Simulation summary

| formula | case | functional | remark | result |
|---|---|---|---|---|
| pristine Cu(111) | inhibitor layer of CF3C2H4SH (bound by CF3C2H4SH → C3H4SF3* + ½ H2), 1.48 nm² cell | r2SCAN+rVV10 | this method missed its lab check on layers' densities and losses | saturation coverage (until sites run out or further molecules gain over 0.9 eV less than the first) 6.1 molecules per nm² |
| pristine W(110) | inhibitor layer of butanethiol (bound by BuSH → C4H9S* + ½ H2), 1.48 nm² cell | RPBE//r2SCAN+rVV10 | r2SCAN+rVV10 missed its lab check on layers' densities and losses | saturation coverage (until sites run out or further molecules gain over 2.0 eV less than the first) 6.1 molecules per nm² |
| amorphous HfO2 with 6.7 OH/nm² | inhibitor layer of dichlorodimethylsilane (bound by SiMe2Cl2 + H* → SiC2H6Cl* + HCl), 1.19 nm² cell | r2SCAN+rVV10 | this method missed its lab check on layers' densities and losses; one patch of a glass that a learned potential made | saturation coverage (until sites run out or further molecules gain over 1.1 eV less than the first) 3.3 molecules per nm² |
| clean c-TaN(100), distorted | inhibitor layer of ethanol (bound by EtOH → C2H5O* + ½ H2), 1.54 nm² cell | rev-vdW-DF2//r2SCAN+rVV10 | r2SCAN+rVV10 missed its lab check on layers' densities and losses; its electronic state is in doubt | saturation coverage (until sites run out or further molecules gain over 0.9 eV less than the first) 7.8 molecules per nm² |
| clean (100) surface of TiN | inhibitor layer of octylphosphonic acid (bound by OctPO3H2 → PC8H18O3* + ½ H2), 1.78 nm² cell | optB88-vdW//r2SCAN+rVV10 | r2SCAN+rVV10 missed its lab check on layers' densities and losses; its electronic state is in doubt; the layer may not be full | saturation coverage (until sites run out or further molecules gain over 2.0 eV less than the first) 5.0 molecules per nm² |
| GaN(0001) slab in which three of every four top gallium atoms carry OH and the fourth carries H2O | inhibitor layer of aniline (bound by aniline + OH* → C6H6N* + H2O), 1.05 nm² cell | rev-vdW-DF2//r2SCAN+rVV10 | r2SCAN+rVV10 missed its lab check on layers' densities and losses; sensitive to the site; some protons have moved; the slab has a lower form; this layer may not form | saturation coverage (until sites run out or further molecules gain over 0.5 eV less than the first) 2.9 molecules per nm² |
| pristine Mo(110) | inhibitor layer of iodoethane (bound by EtI → C2H5* + I*), 1.54 nm² cell | r2SCAN+rVV10 | this method missed its lab check on layers' densities and losses | saturation coverage (until sites run out or further molecules gain over 1.8 eV less than the first) 2.6 molecules per nm² |